According to r²SCAN+rVV10 on rescaled rev-vdW-DF2 geometries, the B_Al defect in the topmost plane of the Al-terminated (110) surface of Al3Ti (remark: the same calculation in rev-vdW-DF2 missed its lab check on pure metals) has a B-on-Al defect formation energy E_f (chemical potentials: gas-phase BH3 − 3/2 H2 for B, elemental solid for Al) of 0.43 eV and a segregation energy E_seg with respect to the same type of site at a depth of 5.4 Å (negative if this site is favoured) of -0.68 eV.
At the RPBE on rescaled rev-vdW-DF2 geometries level, B in place of one Rh atom 2.2 Å below the stepped Rh(211) surface (B relaxes off the site) (remark: the same calculation in rev-vdW-DF2 missed its lab check on pure metals) shows a B-on-Rh defect formation energy E_f (chemical potentials: gas-phase BH3 − 3/2 H2 for B, elemental solid for Rh) of -0.61 eV and a segregation energy E_seg with respect to the same type of site at a depth of 4.5 Å (negative if this site is favoured) of -0.84 eV.
At the BEEF-vdW on rescaled rev-vdW-DF2 geometries level, W-doped stepped Mo(321) (one dopant atom on the Mo site 0.7 Å below the surface) (remark: the same calculation in rev-vdW-DF2 missed its lab check on pure metals) shows an E_sub (W replacing Mo, solid W and Mo as references) of 0.19 eV and a segregation energy E_seg with respect to the same type of site at a depth of 4.0 Å (negative if this site is favoured) of 0.18 eV.
At the r²SCAN+rVV10 on rescaled rev-vdW-DF2 geometries level, Al occupying a single Ru vacancy 1.3 Å below the RuAl(100) surface with Al termination (remark: the same calculation in rev-vdW-DF2 missed its lab check on pure metals) shows an E_sub (Al replacing Ru, solid Al and Ru as references) of 1.10 eV and a segregation energy E_seg with respect to the same type of site at a depth of 4.3 Å (negative if this site is favoured) of 1.06 eV.
According to RPBE on rescaled rev-vdW-DF2 geometries, Ti in place of one Co atom in the top plane of the ferromagnetic Co(0001) surface (remark: the same calculation in rev-vdW-DF2 missed its lab check on pure metals) has a Ti-for-Co substitutional energy E_subst (reference states: pure solid Ti, pure ferromagnetic solid Co) of -0.60 eV and a segregation energy E_seg with respect to the same type of site at a depth of 4.0 Å (negative if this site is favoured) of -0.09 eV.
According to BEEF-vdW on rescaled rev-vdW-DF2 geometries, one W atom filling a single Sc vacancy 0.2 Å beneath the Al/Sc-terminated (111) facet of Al3Sc (remark: the same calculation in rev-vdW-DF2 missed its lab check on pure metals) has an E_sub (W replacing Sc, solid W and Sc as references) of 1.18 eV and a segregation energy E_seg with respect to the same type of site at a depth of 4.9 Å (negative if this site is favoured) of -0.73 eV.
According to BEEF-vdW on rescaled rev-vdW-DF2 geometries, a single silicon solute atom on a substitutional site 2.3 Å below the (10-11) surface of ruthenium (remark: the same calculation in rev-vdW-DF2 missed its lab check on pure metals) has an E_sub (Si replacing Ru, solid Si and Ru as references) of -0.40 eV and a segregation energy E_seg with respect to the same type of site at a depth of 4.4 Å (negative if this site is favoured) of 0.03 eV.
At the r²SCAN+rVV10 on rescaled rev-vdW-DF2 geometries level, a single F_Si defect in the first atomic layer of Ni/Si-terminated NiSi(111) (c > a > b cell setting, F does not stay on the site when relaxed) (remark: the same calculation in rev-vdW-DF2 missed its lab check on pure metals; metastable, as the impurity lies lower away from the site) shows a reaction energy for substituting F for Si, consuming HF(g) and yielding ½ H2(g) and Si(s) of -0.01 eV and a segregation energy E_seg with respect to the same type of site at a depth of 4.9 Å (negative if this site is favoured) of -2.66 eV.
According to rev-vdW-DF2, Pt substituting for one Si atom at a depth of 2.5 Å in Si-terminated tetragonal WSi2(112) (remark: this method missed its lab check on pure metals; metastable, as a structure with a displaced host atom lies over 1 eV lower) has an E_sub (Pt replacing Si, solid Pt and Si as references) of 1.43 eV and a segregation energy E_seg with respect to the same type of site at a depth of 4.4 Å (negative if this site is favoured) of -0.44 eV.
At the r²SCAN+rVV10 on rescaled rev-vdW-DF2 geometries level, the CsCl-type RuSi(110) slab with one W-for-Si substitution 4.2 Å below its Ru/Si-terminated surface (remark: the same calculation in rev-vdW-DF2 missed its lab check on pure metals) shows an E_sub (W replacing Si, solid W and Si as references) of 2.25 eV.
At the r²SCAN+rVV10 on rescaled rev-vdW-DF2 geometries level, one Ta atom filling a single Si vacancy 4.4 Å beneath the Co/Si-terminated (100) facet of CoSi (remark: the same calculation in rev-vdW-DF2 missed its lab check on pure metals; the slab may have a lower magnetic state; the clean slab may be magnetic) shows an E_sub (Ta replacing Si, solid Ta and Si as references) of 1.48 eV.
According to rev-vdW-DF2, O in place of one Ta atom 0.9 Å below the N-terminated ε-TaN(10-11) surface (O relaxes off the site) (remark: this method missed its lab check on pure metals; a host atom moved far off its site; metastable, as the impurity lies over 1 eV lower away from the site) has a substitution energy of O for Ta (O referenced to gas-phase H2O minus H2, Ta to solid Ta) of 2.43 eV.